DFT results

Q: What does r2SCAN give for Ag1 Er1 Mg1 (P-62m)?
A: The stiffness coefficient c11 is 85.9 GPa, the stiffness coefficient c12 is 46.3 GPa, the stiffness coefficient c13 is 60.9 GPa, the stiffness coefficient c33 is 72.9 GPa and the stiffness coefficient c44 is 37.5 GPa.

Task: estimate the r2SCAN shifted to the HSE06 gap result for NaVF6 (C2/m).
Answer: direct absorption onset at α = 1 μm⁻¹ 5.22 eV, calculated absorption onset relative to the band gap 0.11 eV, direct absorption onset at α = 10 μm⁻¹ 5.65 eV, direct optical absorption coefficient α at λ = 589 nm 0.00 per μm and ideal solar cell efficiency for a 0.5 μm thick absorber with direct absorption only 0.0 %